According to r2SCAN+rVV10, polar orthorhombic (Pca21) Hf0.5Zr0.5O2 with Al on 3.12% of the cation sites and F on 1.56% of the anion sites (zero stress, single Zr16Hf15AlO63F SQS, single domain, axis 1 ∥ long axis, axis 3 ∥ P (fluorite reference)) has a clamped-ion term e33^(0) of 0.61 C/m², an internal-relaxation part of the piezoelectric stress coefficient e33 of -2.13 C/m² and a clamped-ion elastic stiffness C33 of 438 GPa.
At the r2SCAN+rVV10 level, InMe3 adsorbed on bare Ti(0001) (coverage 0.84 per nm², reacted: split into InCH3 (on Ti) and 2 × CH3 (on Ti), 2 In-C bonds opened) (remark: this method missed its lab check; the slab's magnetism is unchecked; the slab's magnetism is probably much exaggerated; other products may be lower) shows a reactive adsorption energy E_ads vs. gas-phase adsorbate (more negative = stronger binding) of -5.05 eV.